First-principles data

Formula	Case	Method	Remark	Result
bare bixbyite In2O3(111)	etch step *OH + *OH → *O + H2O(g) (H2O forming from OH and a neighbouring OH; once the site has reacted with 2 HBr), 1.78 nm² cell	r2SCAN+rVV10	-	O-H distance at the transition state (a bond that the reaction forms) 1.09 Å; scissile O–H bond length in the transition structure 1.45 Å; O-In distance at the transition state (a bond that the reaction breaks, shortest of 3) 2.38 Å; O-In distance at the transition state (a bond that the reaction breaks, longest of 3) 3.80 Å; lower limit on the imaginary-mode frequency νi at the saddle point 227 1/cm
bare rutile SnO2(110)	etch step *OH + *OH → *O + H2O(g) (H2O forming from OH and a neighbouring OH; once the site has reacted with 2 HF), 1.29 nm² cell	r2SCAN+rVV10	sensitive to the slab's thickness	O-H distance at the transition state (a bond that the reaction forms) 1.26 Å; scissile O–H bond length in the transition structure 1.25 Å; O-Sn bond length at the saddle point, shorter of two broken bonds 2.11 Å; O-Sn distance at the TS (longer of the two bonds cleaved) 3.25 Å; lower limit on the imaginary-mode frequency νi at the saddle point 1336 1/cm